## Ba2PN3 (Cmcm), (110) facet, 10.9 Å thin film
DFT (PBEsol) results
electron affinity χ: 1.54 eV

## Pt4AuCu (P4/mmm)
EAM (force field) results
min. optical phonon freq. at Γ (imag. as negative): 44.86 1/cm

## Mg3CuAl3Ge2 (P-62m)
PET-OMat-S (machine-learned potential) results
remark: without LO-TO splitting
top zone-centre optical mode: 316 1/cm

## SrMgCuF8 (Cm)
DFT (PBEsol) results
atomic volume: 13.6 Å³ per atom

## Pd5AgSe (P4/mmm), manganese at the palladium position (Mn_Pd) (12-fold site), 1-in-20 replacement
r2SCAN meta-GGA results
lattice parameter along the a axis: 4.006 Å
cell length c: 7.089 Å
mean dopant–neighbour distance over the 12 closest atoms: 2.811 Å
volume change per atom: 0.341 %

## double perovskite La2NiTiO6, (010) facet, 11.1 Å thin film
r2SCAN+rVV10 results
magnetic moment: 0.20 μ_B/atom

## SrCa2Cu9 (C2/m), (100) facet, 4.2 Å thin film
r2SCAN+D3(BJ) results
surface energy γ: 1.27 J/m2

## Y2MnSe4 (Fd-3m)
PBEsol+DMFT results
largest local d moment surviving at long times in the paramagnet: 4.811 μB
largest instantaneous d-shell magnetic moment: 4.831 μB